DFT results

Within mBEEF, ditungsten nitride (W2N) (P42/mnm) (on the lattice of Ti2N) is found to have a D(E) averaged from about 0.2 eV below to about 0.2 eV above EF of 0.511 states/eV per atom.

Within HSE03, Co2Pt2Cu3 (C2/m) (+0.75% biaxial strain in the (001) plane) is found to have a net magnetization of 0.69 μB/atom.

Within HSE06, ordered Hf2Zr0.5Ti0.5N2O3 (Cm) (at 4 GPa) is found to have a lowest photon energy hν with α ≥ 10 μm⁻¹ of 3.835 eV, a 589 nm reflectivity of 16.07 %, a 589 nm refractive index of 2.338, an extinction coefficient at 589 nm of 0.000, a 193 nm refractive index of 2.578 and an extinction coefficient at 193 nm of 1.053.

CuCo4Ni3 (C2/m) was studied in PBEsol, where its heat of formation equals 0.05 eV atom⁻¹.

Within PET-OMat-S (machine-learned potential), Au3Hg4 (I4/mmm) is found to have a heat of formation of 0.11 eV atom⁻¹.

MgPb3SnTe5 (R3m) (R3m order with 29% unlike pairs) was studied in r2SCAN, where its cell volume per atom equals 32.7 Å^3/atom.

A two-dimensional (2D) nanosheet of ordered GeSe0.5Te0.5 (+0.75% biaxial strain in its plane) was studied in LDA (remark: doubtful), where its electron affinity χ equals 3.84 eV.

In the lab, unstrained CrSi (P213) shows a density of 5.43 g/cm³ (pycnometry). chromium monosilicide (CrSi) (P213) (+3% biaxial strain in the (110) plane) was studied in r2SCAN, where its crystallographic density Dx equals 5.397 g cm⁻³, its avg. NN distance rNN equals 2.312 Å, its shortest Cr nearest-neighbour distance equals 2.289 Å, its largest Cr–ligand distance in the first coordination shell equals 2.893 Å and its out-of-plane strain ε⊥ for the (110) orientation equals -1.876 %.

Zr2Ti4TaMoGe4 (I4mm) was studied in HSE06, where its D(E) averaged from about 0.4 eV below to about 0.4 eV above EF equals 0.553 states/eV per atom.

PuAu5 (P6/mmm) was studied in LDA, where its cell volume per atom equals 19.5 Å^3/atom.

TiCrN (P4/nmm) was studied in PBEsol+SOC, where its D(E) averaged from about 0.2 eV below to about 0.2 eV above EF equals 0.593 states/eV per atom.

fergusonite LuNbO4 (C2/c) (+1.5% biaxial strain in the (001) plane) was studied in PBEsol, where its cell volume per atom equals 11.8 Å^3/atom.

Within PBEsol, TiGeO4 (I41/amd) (remark: doubtful) is found to have an orientationally averaged effective hole mass (harmonic average) of 1.406 m_0.

Within GAM, CoNi3Au2Sn8 (Pm) is found to have a D(E) averaged from about 0.4 eV below to about 0.4 eV above EF of 0.389 states/eV per atom.

CdMoN2 (P63mc) (-1% uniaxial strain along [0001]) was studied in HSE06, where its calculated VBM–CBM gap equals 0.00 eV.

Within r²SCAN+D3(BJ), ordered SnTaTe0.25Se0.75 (I4mm) (+2% biaxial strain in the (001) plane, other dimensions held) is found to have an avg. NN distance rNN of 2.763 Å, a shortest Ta nearest-neighbour distance of 2.664 Å and a largest Ta–ligand distance in the first coordination shell of 3.270 Å.

Within RPA@r²SCAN, CoNiV2As4 (P-3m1) is found to have a heat of formation of -0.35 eV atom⁻¹.

Pb2AgCuS2F2 (P-4m2) was studied in r2SCAN, where its orientationally averaged effective hole mass (harmonic average) equals 0.940 m_0 and its median ħω of optical transitions equals 4.869 eV.

La8Sb3As2S3 (C2/m) (+1% uniaxial strain along [001], other dimensions held) was studied in PBEsol, where its D(E) averaged from about 0.4 eV below to about 0.4 eV above EF equals 0.386 states/eV per atom, its energy relative to the unstrained structure equals 1.042 meV per atom and its uniaxial tensile stress (negative in compression) equals 1.149 GPa.

CrRu (Pm-3m) was studied in PET-OMat-S (machine-learned potential), where its bulk elastic modulus equals 144 GPa.

Sr2Ni6Sn (C2/m) (+1% uniaxial strain along [100]) was studied in HSE03, where its cell volume per atom equals 16.9 Å^3/atom.

Within r2SCAN, Cs4RbAuO2Te (P4/mmm) (remark: doubtful) is found to have an orientationally averaged effective hole mass (harmonic average) of 1.868 m_0.

NbMoB2 (Amm2) was studied in MACE-MPA-0 (machine-learned potential), where its bulk elastic modulus equals 328 GPa.

C4H3F2N (Pbca) (at 1 GPa) was studied in DD-RSH-CAM, where its calculated VBM–CBM gap equals 6.57 eV.

LaSO (Cmce) (-3.6% biaxial strain in the (010) plane, other dimensions held) was studied in PBEsol, where its energy relative to the unstrained structure equals 37.44 meV per atom and its average in-plane normal stress (+ tensile, − compressive) equals -9.374 GPa.

Within r2SCAN, MgSc2SnN4 (Pmm2) is found to have a cell volume per atom of 13.3 Å^3/atom.

Within PBEsol, Cu2MgCl4 (Aem2) (at 1 GPa) is found to have a largest Mg–ligand distance in the first coordination shell of 2.360 Å and a ΔV/V of -4.081 %.

Au4Pb (I4/m) was studied in HSE06 (remark: doubtful: it relaxed to a cell whose proportions differ from the given one's by over 8%), where its D(E) averaged from about 0.2 eV below to about 0.2 eV above EF equals 0.277 states/eV per atom, its C11 equals 110.4 GPa, its C12 equals 74.99 GPa, its C13 equals 103.8 GPa, its C33 equals 105.0 GPa and its C44 equals 47.51 GPa.

Hf7Ga2O6 (C2/m) was studied in r2SCAN, where its D(E) averaged from about 0.4 eV below to about 0.4 eV above EF equals 0.251 states/eV per atom.

Within PET-OMat-S (machine-learned potential), Hf2GeSi2 (P4/mbm) is found to have a cell volume per atom of 17.6 Å^3/atom.

Within rev-vdW-DF2, Hf2NbSe6 (C2/m) is found to have a heat of formation of -1.14 eV atom⁻¹.

MnPd8 (I4/mmm) (spins alternating (110) planes) was studied in r2SCAN, where its cell volume per atom equals 14.9 Å^3/atom.